Relaxed structures from a DFT study of interstitial Be at the Sb core of the 90° Shockley partial in GaSb (F-43m)

They can include metastable forms and reference structures, such as a clean host or a free molecule. Learned potentials proposed many of the starting structures, and made any amorphous part.

The defect in the dipole's cell (BeGa288Sb288, charge +2, net moment 0.5 μB), relaxed in r2SCAN:
577
Lattice="21.2393 -21.3152 0.0118 23.7565 21.3152 -0.032 0 0 17.3492" pbc="T T T"
Sb 22.117 -18.207 0.013
Ga 24.592 -17.308 0.011
Sb 16.961 -14.652 0.01
Sb 24.479 -14.653 0.007
Ga 19.469 -13.759 0.012
Ga 26.944 -13.719 0.001
Sb 11.876 -11.129 0.015
Sb 19.433 -11.095 0.008
Sb 26.91 -11.079 0
Ga 21.941 -10.213 0.005
Sb 21.97 -7.553 0.008
Sb 29.414 -7.576 -0.006
Ga 16.974 -6.655 -0.001
Ga 24.474 -6.662 0.005
Ga 31.907 -6.724 0.005
Ga 9.313 -6.629 0.012
Sb 31.954 -4.085 0.018
Sb 39.207 -4.057 0.001
Sb 9.221 -3.957 0.016
Sb 24.583 -4.003 0.011
Ga 4.161 -3.105 0.014
Ga 19.645 -3.112 0.001
Ga 27.086 -3.103 0.008
Sb 19.994 -0.462 0
Sb 41.376 -0.469 -0.01
Sb 27.335 -0.445 0.015
Ga 1.254 0.454 0.032
Ga 22.505 0.459 -0.012
Ga 29.833 0.474 0.015
Sb 38.343 3.028 0.007
Sb 22.848 3.105 -0.004
Sb 30.426 3.075 -0.018
Sb 15.521 3.234 -0.003
Ga 33.083 3.82 -0.004
Ga 25.374 4.009 -0.001
Ga 40.828 4.003 -0.01
Ga 17.998 4.061 -0.006
Sb 33.091 6.537 -0.01
Sb 18.074 6.694 -0.002
Sb 25.502 6.668 -0.005
Ga 28.027 7.544 -0.002
Ga 35.617 7.479 -0.011
Ga 20.558 7.575 -0.01
Sb 20.582 10.222 -0.007
Sb 28.069 10.21 -0.008
Ga 15.618 11.055 0.01
Ga 23.072 11.113 -0.014
Ga 30.591 11.084 0
Sb 15.594 13.693 0.042
Sb 23.034 13.768 -0.017
Sb 30.564 13.76 -0.012
Ga 18.058 14.616 -0.013
Ga 25.528 14.656 -0.018
Sb 25.421 17.315 -0.023
Ga 20.418 18.19 -0.015
Ga 34.445 -3.249 0.067
Sb 3.791 -0.447 0.095
Ga 8.596 0.435 0.076
Ga 38.864 0.386 0.075
Sb 34.826 -0.635 0.243
Ga 14.944 0.672 0.327
Ga 12.655 0.662 1.334
Sb 13.226 -3.865 2.006
Sb 11.876 3.158 2.024
Sb 30.632 -11.094 2.145
Ga 13.171 -6.562 2.095
Ga 15.849 -3.05 2.142
Sb 31.036 -0.5 2.124
Sb 37.502 -0.533 2.124
Ga 42.554 0.47 2.149
Ga 7.029 4.06 2.119
Ga 14.29 4.146 2.129
Ga 9.416 7.59 2.1
Sb 21.672 17.292 2.147
Ga 24.142 18.196 2.145
Sb 18.385 -18.198 2.179
Ga 20.871 -17.296 2.181
Sb 20.744 -14.643 2.176
Sb 28.185 -14.616 2.151
Ga 15.648 -13.809 2.18
Ga 23.235 -13.758 2.172
Sb 15.645 -11.117 2.17
Sb 23.192 -11.102 2.171
Ga 33.133 -10.274 2.154
Ga 10.624 -10.183 2.184
Ga 18.166 -10.216 2.18
Ga 25.68 -10.205 2.171
Sb 25.705 -7.554 2.171
Sb 33.126 -7.647 2.157
Sb 10.636 -7.479 2.175
Sb 18.203 -7.541 2.186
Ga 20.728 -6.664 2.179
Ga 28.2 -6.678 2.161
Ga 35.593 -6.748 2.223
Sb 5.465 -3.971 2.19
Sb 20.848 -3.999 2.189
Sb 28.29 -4.024 2.165
Ga 30.784 -3.156 2.178
Ga 23.37 -3.098 2.18
Ga 38.038 -3.107 2.174
Ga 7.972 -3.027 2.225
Sb 16.399 -0.429 2.242
Sb 23.642 -0.442 2.195
Ga 18.89 0.448 2.2
Ga 5.089 0.461 2.248
Ga 26.157 0.474 2.184
Sb 34.302 2.97 2.231
Sb 4.593 3.104 2.169
Sb 19.147 3.104 2.168
Sb 26.614 3.109 2.167
Ga 36.955 3.828 2.167
Ga 21.642 4.006 2.167
Ga 29.193 3.975 2.173
Sb 36.882 6.543 2.156
Sb 29.288 6.645 2.166
Sb 21.766 6.663 2.162
Sb 14.354 6.761 2.163
Ga 31.848 7.469 2.174
Ga 16.852 7.565 2.165
Ga 24.267 7.565 2.162
Sb 16.863 10.199 2.173
Sb 24.311 10.225 2.159
Sb 31.873 10.174 2.162
Ga 19.34 11.099 2.161
Ga 26.818 11.115 2.158
Sb 19.301 13.746 2.158
Sb 26.797 13.78 2.155
Ga 21.78 14.641 2.154
Ga 29.307 14.676 2.159
Sb 23.813 20.854 2.157
Sb 35.595 -4.112 2.275
Sb 7.676 -0.361 2.41
Ga 33.547 0.391 2.361
Sb 12.664 -0.376 3.866
Ga 12.067 -2.98 4.224
Ga 38.831 0.43 4.199
Ga 10.671 4.102 4.223
Ga 24.6 -17.303 4.349
Sb 16.973 -14.651 4.342
Sb 24.474 -14.653 4.342
Ga 19.479 -13.76 4.344
Ga 26.952 -13.766 4.335
Sb 11.881 -11.12 4.349
Sb 19.443 -11.098 4.342
Sb 26.903 -11.119 4.336
Ga 29.386 -10.252 4.318
Ga 14.39 -10.171 4.328
Ga 21.949 -10.215 4.34
Sb 21.983 -7.555 4.34
Sb 29.384 -7.618 4.329
Sb 14.408 -7.473 4.303
Ga 31.883 -6.838 4.321
Ga 24.485 -6.657 4.338
Sb 31.893 -4.223 4.318
Sb 39.23 -4.053 4.335
Sb 24.603 -4 4.338
Ga 4.133 -3.117 4.349
Ga 27.107 -3.107 4.333
Sb 27.375 -0.453 4.328
Sb 41.362 -0.459 4.299
Ga 29.882 0.42 4.287
Ga 1.261 0.463 4.339
Sb 30.435 3.046 4.35
Sb 15.438 3.108 4.278
Sb 22.855 3.11 4.34
Sb 38.351 3.065 4.326
Sb 8.199 3.228 4.321
Ga 17.926 3.987 4.328
Ga 25.383 4.016 4.332
Ga 40.848 4.005 4.311
Sb 18.043 6.641 4.331
Sb 10.656 6.735 4.256
Sb 25.513 6.679 4.33
Ga 20.531 7.542 4.328
Ga 35.63 7.491 4.327
Ga 13.131 7.602 4.33
Ga 28.039 7.566 4.326
Sb 13.125 10.228 4.333
Sb 20.569 10.194 4.325
Sb 28.091 10.238 4.324
Ga 15.624 11.056 4.339
Ga 23.058 11.098 4.328
Ga 30.62 11.13 4.32
Sb 23.025 13.754 4.324
Sb 30.627 13.823 4.318
Ga 18.068 14.619 4.331
Ga 25.517 14.644 4.322
Sb 25.402 17.301 4.317
Ga 20.438 18.201 4.314
Sb 22.124 -18.202 4.351
Ga 16.951 -6.615 4.352
Ga 9.392 -6.513 4.351
Sb 17.038 -3.939 4.364
Sb 9.412 -3.797 4.356
Ga 34.317 -3.285 4.447
Ga 19.607 -3.088 4.354
Sb 3.77 -0.457 4.353
Sb 19.948 -0.437 4.439
Ga 15.145 0.434 4.39
Ga 22.482 0.463 4.393
Ga 33.069 3.86 4.41
Sb 33.096 6.565 4.375
Sb 15.608 13.688 4.354
Ga 8.784 0.66 4.675
Sb 33.859 -0.686 4.873
Ga 11.066 0.648 5.689
Sb 31.239 -0.654 6.276
Sb 37.763 -0.485 6.404
Sb 11.825 3.138 6.374
Ga 9.423 7.577 6.44
Sb 18.372 -18.204 6.521
Ga 20.863 -17.305 6.522
Sb 20.738 -14.647 6.518
Sb 28.182 -14.608 6.521
Ga 15.702 -13.751 6.509
Ga 23.231 -13.764 6.515
Sb 15.672 -11.077 6.494
Sb 23.188 -11.106 6.512
Sb 30.633 -11.099 6.487
Ga 10.627 -10.181 6.516
Ga 18.19 -10.2 6.509
Ga 25.676 -10.214 6.501
Ga 33.122 -10.244 6.512
Sb 25.701 -7.563 6.507
Sb 33.12 -7.616 6.517
Sb 10.635 -7.481 6.518
Sb 18.226 -7.534 6.504
Ga 35.612 -6.79 6.536
Ga 20.749 -6.658 6.508
Ga 28.196 -6.701 6.499
Ga 13.167 -6.562 6.49
Sb 28.274 -4.054 6.502
Sb 5.439 -4.004 6.508
Sb 20.875 -3.998 6.506
Sb 13.213 -3.865 6.476
Ga 30.767 -3.245 6.467
Ga 37.988 -3.151 6.483
Ga 7.936 -3.053 6.505
Ga 23.401 -3.097 6.508
Sb 23.739 -0.448 6.525
Ga 26.252 0.473 6.512
Ga 42.56 0.464 6.473
Sb 4.59 3.12 6.51
Sb 19.119 3.095 6.507
Sb 26.616 3.118 6.502
Ga 14.306 4.013 6.462
Ga 21.629 3.999 6.5
Ga 29.172 3.996 6.486
Ga 37.053 3.973 6.506
Ga 7.039 4.07 6.517
Sb 36.952 6.644 6.494
Sb 14.332 6.664 6.482
Sb 21.757 6.659 6.5
Sb 29.283 6.664 6.497
Ga 16.822 7.531 6.493
Ga 31.824 7.532 6.509
Ga 24.262 7.555 6.496
Sb 16.852 10.171 6.501
Sb 24.308 10.215 6.496
Sb 31.863 10.216 6.498
Ga 19.336 11.071 6.492
Ga 26.816 11.1 6.493
Sb 19.31 13.716 6.486
Sb 26.786 13.763 6.49
Ga 21.781 14.645 6.492
Ga 29.296 14.646 6.484
Sb 21.679 17.3 6.486
Ga 24.152 18.207 6.489
Sb 23.852 20.871 6.493
Sb 35.587 -4.163 6.569
Ga 15.802 -3.011 6.554
Sb 7.342 -0.434 6.609
Ga 4.864 0.459 6.557
Ga 18.647 0.456 6.592
Sb 34.531 3.038 6.574
Sb 16.052 -0.348 6.739
Ga 35.301 0.46 6.769
Sb 11.061 -0.411 8.202
Sb 14.443 -7.516 8.639
Sb 39.225 -4.092 8.633
Ga 11.723 -3.01 8.552
Sb 27.557 -0.452 8.612
Sb 41.399 -0.466 8.647
Ga 30.156 0.445 8.559
Ga 38.9 0.413 8.588
Sb 30.479 3.091 8.626
Ga 10.685 4.086 8.555
Sb 10.644 6.717 8.611
Ga 13.129 7.564 8.646
Ga 18.069 14.584 8.646
Ga 20.423 18.186 8.65
Sb 22.123 -18.204 8.694
Ga 24.597 -17.304 8.69
Sb 16.97 -14.644 8.685
Sb 24.483 -14.647 8.684
Ga 19.476 -13.753 8.688
Ga 26.948 -13.713 8.676
Sb 11.884 -11.104 8.69
Sb 19.441 -11.088 8.684
Sb 26.917 -11.07 8.675
Ga 14.404 -10.199 8.667
Ga 21.949 -10.205 8.681
Ga 29.41 -10.206 8.654
Sb 29.432 -7.559 8.669
Sb 21.985 -7.543 8.682
Ga 24.492 -6.651 8.678
Ga 31.926 -6.701 8.681
Ga 9.314 -6.628 8.688
Ga 16.979 -6.647 8.675
Sb 31.98 -4.053 8.675
Sb 9.22 -3.956 8.692
Sb 17.1 -3.982 8.67
Sb 24.618 -3.99 8.68
Ga 4.164 -3.106 8.693
Ga 19.649 -3.105 8.676
Ga 27.133 -3.092 8.668
Sb 19.999 -0.456 8.677
Ga 1.268 0.457 8.729
Ga 22.512 0.463 8.663
Sb 38.353 3.048 8.671
Sb 8.262 3.113 8.658
Sb 22.851 3.11 8.67
Sb 15.517 3.235 8.673
Ga 33.083 3.913 8.679
Ga 25.379 4.012 8.667
Ga 40.845 4.009 8.666
Ga 17.993 4.067 8.669
Sb 33.102 6.603 8.663
Sb 18.069 6.699 8.67
Sb 25.503 6.671 8.669
Ga 28.029 7.546 8.667
Ga 35.635 7.512 8.66
Ga 20.554 7.579 8.668
Sb 13.124 10.196 8.658
Sb 20.58 10.224 8.67
Sb 28.07 10.212 8.667
Ga 15.622 11.031 8.669
Ga 23.071 11.114 8.664
Ga 30.592 11.086 8.675
Sb 15.606 13.66 8.685
Sb 23.035 13.768 8.662
Sb 30.565 13.762 8.664
Ga 25.53 14.657 8.662
Sb 25.423 17.315 8.659
Ga 34.487 -3.268 8.783
Sb 3.799 -0.447 8.779
Ga 8.595 0.434 8.753
Ga 14.937 0.675 9.006
Sb 34.995 -0.679 9.177
Ga 12.651 0.663 10.01
Sb 37.595 -0.657 10.62
Sb 13.226 -3.862 10.681
Sb 11.873 3.158 10.701
Sb 28.183 -14.615 10.827
Ga 23.236 -13.754 10.85
Sb 15.648 -11.113 10.844
Sb 23.198 -11.097 10.847
Sb 30.626 -11.095 10.823
Ga 33.12 -10.27 10.837
Ga 25.687 -10.197 10.847
Sb 33.111 -7.64 10.847
Sb 25.72 -7.544 10.846
Ga 28.216 -6.664 10.837
Ga 13.173 -6.559 10.772
Sb 28.321 -4.007 10.84
Ga 38.016 -3.266 10.816
Ga 23.39 -3.091 10.841
Ga 15.85 -3.048 10.817
Sb 31.142 -0.495 10.82
Sb 23.718 -0.44 10.831
Ga 26.271 0.462 10.775
Ga 42.531 0.466 10.83
Sb 4.595 3.104 10.847
Sb 19.146 3.11 10.84
Sb 26.636 3.109 10.824
Ga 36.939 3.842 10.827
Ga 21.642 4.011 10.839
Ga 29.211 3.968 10.823
Ga 7.029 4.06 10.796
Ga 14.288 4.145 10.805
Sb 29.298 6.642 10.827
Sb 36.885 6.555 10.824
Sb 21.764 6.666 10.838
Sb 14.352 6.76 10.839
Ga 9.413 7.588 10.776
Ga 16.851 7.562 10.84
Ga 24.266 7.565 10.836
Sb 16.862 10.194 10.846
Sb 24.311 10.224 10.835
Sb 31.873 10.186 10.841
Ga 19.338 11.099 10.838
Ga 26.819 11.113 10.834
Sb 19.297 13.745 10.837
Sb 26.796 13.777 10.833
Ga 21.776 14.641 10.829
Ga 29.307 14.673 10.837
Sb 21.662 17.292 10.822
Ga 24.133 18.196 10.823
Sb 23.795 20.855 10.838
Sb 18.384 -18.2 10.858
Ga 20.871 -17.295 10.861
Sb 20.744 -14.641 10.854
Ga 15.652 -13.804 10.853
Ga 10.627 -10.179 10.864
Ga 18.169 -10.212 10.854
Sb 10.637 -7.476 10.852
Sb 18.209 -7.537 10.86
Ga 35.61 -6.865 10.885
Ga 20.735 -6.658 10.851
Sb 35.601 -4.256 10.936
Sb 5.464 -3.973 10.87
Sb 20.863 -3.993 10.858
Ga 30.823 -3.147 10.85
Ga 7.971 -3.029 10.903
Sb 16.398 -0.427 10.913
Ga 5.091 0.46 10.933
Ga 18.887 0.454 10.871
Sb 34.287 3.025 10.89
Ga 31.85 7.486 10.859
Sb 7.677 -0.362 11.089
Ga 33.597 0.452 11.094
Sb 12.663 -0.376 12.541
Ga 12.065 -2.981 12.9
Sb 41.267 -0.467 12.945
Ga 38.686 0.4 12.923
Ga 29.889 0.485 12.914
Ga 10.67 4.101 12.899
Sb 10.654 6.734 12.932
Sb 22.125 -18.201 13.028
Ga 24.6 -17.299 13.026
Sb 16.958 -14.666 13.017
Sb 24.479 -14.647 13.018
Ga 19.467 -13.769 13.02
Ga 26.957 -13.753 13.011
Sb 11.882 -11.127 13.025
Sb 19.438 -11.105 13.016
Sb 26.915 -11.102 13.011
Ga 14.389 -10.175 13.004
Ga 21.946 -10.217 13.014
Ga 29.399 -10.22 12.995
Sb 21.984 -7.556 13.013
Sb 29.412 -7.578 13.008
Sb 14.409 -7.476 12.977
Ga 24.486 -6.653 13.008
Ga 31.907 -6.74 13.013
Ga 16.952 -6.616 13.025
Ga 9.392 -6.515 13.029
Sb 31.954 -4.101 13.024
Sb 24.609 -3.996 13.007
Sb 39.213 -4.049 13.032
Sb 17.042 -3.939 13.035
Sb 9.412 -3.799 13.032
Ga 4.126 -3.118 13.025
Ga 19.613 -3.087 13.02
Ga 27.117 -3.1 13
Sb 3.76 -0.458 13.03
Sb 27.389 -0.442 12.987
Ga 1.248 0.46 13.018
Ga 22.512 0.458 13.027
Sb 15.44 3.107 12.952
Sb 22.862 3.107 13.003
Sb 30.442 3.088 13.028
Sb 38.309 3.051 12.986
Sb 8.199 3.226 12.997
Ga 17.926 3.99 13.003
Ga 25.391 4.008 12.993
Ga 40.822 3.986 12.984
Sb 18.041 6.645 13.01
Sb 25.517 6.672 12.997
Ga 20.53 7.545 13.004
Ga 35.627 7.482 13.005
Ga 13.128 7.6 13.005
Ga 28.044 7.555 12.995
Sb 13.123 10.225 13.008
Sb 20.565 10.198 13.005
Sb 28.093 10.23 12.996
Ga 15.629 11.03 13.023
Ga 23.056 11.098 13.003
Ga 30.62 11.128 13.002
Sb 15.614 13.654 13.044
Sb 23.019 13.754 13.001
Sb 30.627 13.821 12.997
Ga 18.06 14.618 13.012
Ga 25.512 14.643 12.997
Sb 25.395 17.3 12.993
Ga 20.419 18.199 12.987
Ga 34.435 -3.266 13.089
Sb 19.968 -0.437 13.091
Ga 15.145 0.433 13.062
Ga 33.088 3.863 13.109
Sb 33.094 6.565 13.056
Sb 34.818 -0.649 13.153
Ga 8.787 0.659 13.353
Ga 11.068 0.648 14.366
Sb 11.828 3.138 15.049
Sb 13.214 -3.867 15.15
Ga 42.489 0.451 15.133
Ga 14.309 4.011 15.136
Ga 9.422 7.579 15.115
Sb 18.351 -18.21 15.192
Ga 20.847 -17.312 15.193
Sb 20.73 -14.655 15.192
Sb 28.182 -14.608 15.195
Ga 15.673 -13.786 15.185
Ga 23.224 -13.771 15.189
Sb 15.657 -11.103 15.168
Sb 23.181 -11.114 15.186
Sb 30.632 -11.097 15.16
Ga 10.626 -10.19 15.193
Ga 18.178 -10.215 15.182
Ga 25.669 -10.22 15.175
Ga 33.118 -10.242 15.183
Sb 25.684 -7.572 15.182
Sb 33.117 -7.613 15.19
Sb 10.635 -7.487 15.194
Sb 18.218 -7.546 15.176
Ga 35.614 -6.811 15.219
Ga 20.741 -6.665 15.179
Ga 28.176 -6.712 15.176
Ga 13.166 -6.566 15.164
Sb 35.597 -4.19 15.249
Sb 28.232 -4.071 15.187
Sb 5.438 -4.005 15.182
Sb 20.867 -4.005 15.175
Ga 30.723 -3.263 15.188
Ga 7.934 -3.054 15.18
Ga 23.393 -3.103 15.176
Ga 37.98 -3.131 15.194
Ga 15.805 -3.014 15.225
Sb 30.773 -0.61 15.158
Sb 23.716 -0.452 15.182
Sb 37.704 -0.471 15.207
Ga 4.865 0.459 15.227
Ga 26.217 0.481 15.166
Sb 34.479 2.853 15.232
Sb 4.591 3.119 15.183
Sb 19.124 3.093 15.177
Sb 26.605 3.12 15.176
Ga 36.998 3.893 15.19
Ga 21.635 3.992 15.168
Ga 29.161 3.997 15.177
Ga 7.039 4.071 15.192
Sb 36.919 6.586 15.172
Sb 14.335 6.663 15.156
Sb 21.76 6.654 15.171
Sb 29.28 6.662 15.174
Ga 16.824 7.532 15.177
Ga 24.266 7.549 15.167
Ga 31.826 7.517 15.196
Sb 16.851 10.174 15.194
Sb 24.308 10.21 15.168
Sb 31.863 10.204 15.178
Ga 19.332 11.081 15.172
Ga 26.816 11.094 15.165
Sb 19.298 13.729 15.174
Sb 26.785 13.758 15.162
Ga 21.771 14.648 15.167
Ga 29.293 14.646 15.16
Sb 21.664 17.305 15.161
Ga 24.137 18.208 15.162
Sb 23.805 20.869 15.157
Sb 7.342 -0.435 15.284
Ga 33.306 -0.374 15.336
Ga 18.662 0.452 15.253
Sb 16.063 -0.35 15.407
Be 35.466 0.5 15.376
Sb 11.064 -0.412 16.877
Ga 11.724 -3.012 17.225
Ga 10.687 4.088 17.23
Ga 14.395 -10.214 17.341
Ga 29.402 -10.217 17.329
Sb 14.438 -7.527 17.312
Sb 17.096 -3.988 17.343
Sb 8.265 3.115 17.331
Sb 10.646 6.719 17.283
Ga 13.132 7.564 17.317
Sb 13.129 10.196 17.325
